DFT results

We ran TASK on r2SCAN geometries on AlN (P63mc) with Se on 6.25% of the N sites (3.0×10²¹ cm⁻³) (periodic array of neutral dopants, at the undoped r2SCAN lattice, no spin-orbit coupling) (remark: not checked against measurements; the structure may be peculiar to so small a cell) and found that its calculated mean energy of the majority-spin Se p level in the gap relative to the VBM is 0.02 eV, its calculated bottom of the Se p in-gap level in the majority-spin channel, referenced to the valence band maximum is -0.78 eV, its calculated top of the spin-majority Se p states within the gap relative to the valence band maximum is 0.50 eV, its occupation of the majority-spin Se-p level between the VBM and CBM is 100 % and its Se projection of the majority-spin Se p-like in-gap band is 33 %.